First-principles data

The etch step (*O)3Si(OH) + HCl(g) → (*O)3SiCl + H2O(g) (HCl replacing OH) on α-quartz SiO2(10-10) with 7.6 vicinal silanols per nm² (periodic slab with a lateral area of 1.31 nm²) was studied in HSE06-D3(BJ)//r2SCAN+rVV10 with a ωB97M-V cluster correction (remark: r2SCAN+rVV10 missed its lab check on barriers), where its intrinsic activation barrier (referenced to the adsorbed reactants) equals 1.44 eV, its ΔE$_{TS}$ vs. isolated reactants equals 1.03 eV and its energy barrier for the back reaction from the adsorbed product complex equals 1.06 eV.
Within HSE06-D3(BJ)//r2SCAN+rVV10, the reaction Ge2H6(g) → GeH3* + GeH3* (dissociative adsorption; the two halves go to facing atoms of two dimer rows) at whichever two nearby dimer atoms give the lowest path (bare Si and bare Si) on clean strained-Si (001) surface (2×1, +1.5% in-plane strain) (2.44 nm² slab cell) (remark: r2SCAN+rVV10 missed its lab check on barriers; a barrierless path may exist; a spin crossing wasn't calculated; the path was followed in a higher electronic state) is found to have a transition-state energy relative to the adsorbed state of 0.36 eV, an energy of the transition state above the separated reactants of -0.26 eV, a reverse barrier of 2.22 eV and an effective energy barrier (largest climb from any state to any later state on the path) of 0.36 eV.